Calculations on Sn<sub>12</sub>Ge<sub>29</sub>As (space group Cm) with GGA-PBEsol yield an electronic DOS in a window of about ±0.4 eV centered on the Fermi energy of 0.142 states/eV per atom.
With r2SCAN+D3(BJ), we obtain for W$_{2}$V$_{2}$S$_{5}$Te$_{3}$ (space group P3m1, no. 156) an electronic DOS in a window of about ±0.4 eV centered on the Fermi energy of 0.271 states/eV per atom, a near-E<sub>F</sub> spin polarization of -7.33 % and a maximum site-projected spin moment of 1.109 μB.
With r²SCAN, we obtain for a neutral vacant gold site (VAu) (next to 3 Au) in GaAu<sub>3</sub>Sr<sub>2</sub> (space group Pmm2) (24 atoms per supercell) an electronic DOS in a window of about ±0.4 eV centered on the Fermi energy of 0.495 states/eV per atom.
Calculations on Ni<sub>5</sub>AsTeSe (space group Cmcm) with DFT-LDA yield an electronic DOS in a window of about ±0.4 eV centered on the Fermi energy of 0.756 states/eV per atom.
With r²SCAN, we obtain for a neutral aluminum-on-copper antisite defect (AlCu) (site 2 of 2) in Al<sub>2</sub>Cu<sub>2</sub>PtRhTi<sub>2</sub> (space group P-4m2) (32 atoms per supercell) an electronic DOS in a window of about ±0.4 eV centered on the Fermi energy of 0.467 states/eV per atom.
Calculations on SiGe17C2 (space group Cm) (close pair) with GFN1-xTB (tight binding) yield an electronic DOS in a window of about ±0.4 eV centered on the Fermi energy of 0.135 states/eV per atom.
Calculations on a neutral Pd vacancy (site 3 of 5) in ScPd14Zn (space group P4/mmm) (32-atom cell) with HSE yield an electronic DOS in a window of about ±0.4 eV centered on the Fermi energy of 0.732 states/eV per atom.
With r2SCAN+SOC, we obtain for a neutral vacant niobium site (VNb) (site 2 of 2) in Nb<sub>3</sub>Ta<sub>10</sub> (space group P-1) (26 atoms per supercell) an electronic DOS in a window of about ±0.4 eV centered on the Fermi energy of 1.247 states/eV per atom.
Calculations on a neutral vacant magnesium site (VMg) (next to 4 Ag, 8 Mg and 2 Zn) in ordered Mg<sub>2.5</sub>Zn<sub>0.5</sub>Ag (space group Pbam) (32 atoms per supercell) with DFT-LDA yield an electronic DOS in a window of about ±0.4 eV centered on the Fermi energy of 0.293 states/eV per atom.
Calculations on a neutral uranium-on-nickel antisite defect (UNi) in AlNi<sub>4</sub>U (space group F-43m) (24 atoms per supercell) with mBEEF yield an electronic DOS in a window of about ±0.4 eV centered on the Fermi energy of 1.352 states/eV per atom.
With HSE, we obtain for neutral nitrogen at an interstitial site (N<sub>i</sub>) in Mo<sub>2</sub>WTi<sub>3</sub>B<sub>4</sub> (space group Amm2) (30 atoms per supercell) an electronic DOS in a window of about ±0.4 eV centered on the Fermi energy of 0.228 states/eV per atom.
With WC, we obtain for NbWMo$_{2}$Te$_{8}$ (space group P$\bar{6}$m2) an electronic DOS in a window of about ±0.4 eV centered on the Fermi energy of 0.304 states/eV per atom.
Calculations on SnPd<sub>3</sub>Mg<sub>2</sub> (space group C2/m) with r²SCAN yield an electronic DOS in a window of about ±0.4 eV centered on the Fermi energy of 0.342 states/eV per atom, a shear modulus (VRH average) of 40.03 GPa, a modulus of elasticity (Hill average) of 108.0 GPa, an isotropic Poisson ratio (VRH) of 0.348, a polycrystalline longitudinal sound velocity of 4.575 km/s and a polycrystalline transverse sound velocity of 2.207 km/s.
With SOGGA, we obtain for Au4Sn (space group I4/m) an electronic DOS in a window of about ±0.4 eV centered on the Fermi energy of 0.296 states/eV per atom.
With OFR2, we obtain for magnesium incorporated on the titanium sublattice (Mg<sub>Ti</sub>) (site 2 of 2) in V<sub>3</sub>TaTi<sub>4</sub>C<sub>4</sub> (space group R3m) (on 1 of 8 sublattice sites) an electronic DOS in a window of about ±0.4 eV centered on the Fermi energy of 0.728 states/eV per atom.
Calculations on W substituting for Ti in TiCoNiGa (space group F-43m) (1 in 8) with r²SCAN yield an electronic DOS in a window of about ±0.4 eV centered on the Fermi energy of 0.405 states/eV per atom, a near-E<sub>F</sub> spin polarization of -14.67 % and a maximum site-projected spin moment of 1.476 μB.
Calculations on HgRh<sub>3</sub>La<sub>2</sub> (space group R-3m) with GGA-PBEsol yield an electronic DOS in a window of about ±0.4 eV centered on the Fermi energy of 0.656 states/eV per atom.
Calculations on tin incorporated on the germanium sublattice (SnGe) in Al<sub>4</sub>NiGdGe<sub>2</sub> (space group R-3m) (on 1 of 8 sublattice sites) with HSE yield an electronic DOS in a window of about ±0.4 eV centered on the Fermi energy of 0.186 states/eV per atom, a near-E<sub>F</sub> spin polarization of 5.20 %, a total magnetic moment per cell of 27.97 μB and a maximum site-projected spin moment of 7.091 μB.
With AM05, we obtain for a neutral scandium-on-palladium antisite defect (ScPd) (10-fold site) in SnPdSc (space group P-62c) (36 atoms per supercell) an electronic DOS in a window of about ±0.4 eV centered on the Fermi energy of 0.525 states/eV per atom.
With r²SCAN, we obtain for Re substituting for Si (site 2 of 2) in Pd2Si (space group P31m) (1 in 9) an electronic DOS in a window of about ±0.4 eV centered on the Fermi energy of 0.311 states/eV per atom.
Calculations on molybdenum incorporated on the iron sublattice (MoFe) (next to 2 Fe and 6 Si) in Fe<sub>2</sub>Si (space group P-3m1) (on 1 of 24 sublattice sites) with r²SCAN (remark: doubtful: the cells may be in different spin or electronic states, so their differences needn't come from the stated change) yield an electronic DOS in a window of about ±0.4 eV centered on the Fermi energy of 0.673 states/eV per atom, a near-E<sub>F</sub> spin polarization of -35.60 % and a total magnetic moment per cell of 46.22 μB.
Calculations on a neutral vacant copper site (VCu) in InCuNi<sub>2</sub> (space group I-4m2) (32 atoms per supercell) with GGA-PBEsol yield an electronic DOS in a window of about ±0.4 eV centered on the Fermi energy of 0.826 states/eV per atom.
With r2SCAN+rVV10, we obtain for a neutral vacant iron site (VFe) in PtFeTa<sub>4</sub> (space group P4/mcc) (24 atoms per supercell) an electronic DOS in a window of about ±0.4 eV centered on the Fermi energy of 0.923 states/eV per atom.
With r2SCAN+rVV10, we obtain for selenium incorporated on the bromine sublattice (SeBr) (5-fold site) in NiK<sub>2</sub>Br<sub>5</sub> (space group P4/mmm) (on 1 of 20 sublattice sites) (remark: doubtful: the cells may differ in a second way, such as a distortion that only some of them made, so their differences needn't come from the stated change) an electronic DOS in a window of about ±0.4 eV centered on the Fermi energy of 0.231 states/eV per atom, a near-E<sub>F</sub> spin polarization of 39.37 %, a total magnetic moment per cell of 1.5 μB and a maximum site-projected spin moment of 1.410 μB.